Computed values

## NbMo$_{2}$(001) slab (I4/mmm, No. 139), 9.5 Å film
PBEsol results
DOS within ~0.2 eV of E$_{F}$: 1.641 states/eV per atom

## orthorhombic GdF$_{3}$(100) slab, 9.8 Å film
HSE06 results
largest atomic spin magnetic moment: 6.846 μ_B